DFT results

Formula & Symmetry & Case & Method & Result \\
\hline
hexagonal Laves phase MoBe2 & - & - & DFT-r2SCAN & electronic DOS in a window of about ±0.4 eV centered on the Fermi energy 0.269 states/eV per atom \\
Ba2MnFeO6 & P4/mmm & - & DFT-r2SCAN & electronic DOS in a window of about ±0.4 eV centered on the Fermi energy 0.159 states/eV per atom; degree of spin polarisation around E_F 52.62 %; max. atomic spin moment m_s 3.155 μB \\
cubic intermetallic NaCu2 & Fd-3m & lithium at the copper position, 1 out of 16 & DFT-r2SCAN & electronic DOS in a window of about ±0.4 eV centered on the Fermi energy 0.274 states/eV per atom \\
hexagonal W2NbCN2 & P-6m2 & - & DFT-r2SCAN & electronic DOS in a window of about ±0.4 eV centered on the Fermi energy 0.252 states/eV per atom \\
rhombohedral CoNiSi4 (cobalt nickel silicide) & R-3m & copper at the silicon position (10-fold site), 1 out of 16 & DFT-PBE & electronic DOS in a window of about ±0.4 eV centered on the Fermi energy 0.313 states/eV per atom \\
L10 CuAu & P4/mmm & - & DFT-PBE & electronic DOS in a window of about ±0.4 eV centered on the Fermi energy 0.295 states/eV per atom \\
monoclinic intermetallic PtNi3Al4 & C2/m & iridium at the platinum position, 1 out of 4 & DFT-PBE & electronic DOS in a window of about ±0.4 eV centered on the Fermi energy 0.411 states/eV per atom \\
Zr2Co21B6 & Fm-3m & - & DFT-PBE & electronic DOS in a window of about ±0.4 eV centered on the Fermi energy 1.077 states/eV per atom; degree of spin polarisation around E_F -46.25 %; max. atomic spin moment m_s 1.619 μB \\